Simulation summary

crystal & space group & system & theory & result \\
\hline
aluminium oxide (Al$_{2}$O$_{3}$) & R3m & - & PBEsol & unit cell dimension a 3.017 Å; unit-cell parameter c 17.32 Å \\
ScIn$_{2}$Al$_{3}$N$_{6}$ (scandium indium aluminum nitride) & P3m1 & - & PBEsol & unit cell dimension a 3.290 Å; unit-cell parameter c 16.30 Å \\
InGaSSe & - & Pb substituting for In in a sheet, 1 in 9 & PBEsol & unit cell dimension a 3.813 Å; thickness t measured between outermost atomic centres 5.161 Å; mean dopant–neighbour distance over the 4 closest atoms 2.708 Å; areal strain based on area per atom 1.088 % \\
Al2Te3 & R3 & Mg substituting for Al (site 2 of 2), 25% Mg & PBE+D3(BJ) & unit cell dimension a 7.055 Å; unit-cell parameter c 21.29 Å; mean dopant–neighbour distance over the 4 closest atoms 2.834 Å; change in average atomic volume -0.378 % \\
NaAu2 & Fd-3m & Pt substituting for Au, 25% Pt & PBE & unit cell dimension a 7.885 Å; mean dopant–neighbour distance over the 6 closest atoms 2.762 Å; change in average atomic volume -3.328 % \\
ordered Al$_{0.75}$Ga$_{0.25}$N & Pm$\bar{3}$m & point defect S$_{N}$ (next to 6 Al), substitution level 1/16 & PBEsol & unit cell dimension a 4.179 Å; mean dopant–neighbour distance over the 6 closest atoms 2.265 Å; change in average atomic volume 6.048 % \\
HgMg$_{4}$ZnS$_{4}$Se$_{2}$ & Cm & point defect Bi$_{S}$ (site 1 of 4), substitution level 1/8 & r2SCAN & unit cell dimension a 21.49 Å; cell parameter along the b axis 4.169 Å; unit-cell parameter c 6.640 Å; mean dopant–neighbour distance over the 4 closest atoms 2.753 Å; change in average atomic volume 4.164 % \\
Co-Pd compound Co$_{2}$Pd & I4/mmm & point defect Ni$_{Pd}$, x_Ni = 11.1% & PBE & unit cell dimension a 2.629 Å; unit-cell parameter c 10.69 Å; mean dopant–neighbour distance over the 12 closest atoms 2.619 Å; change in average atomic volume -1.394 % \\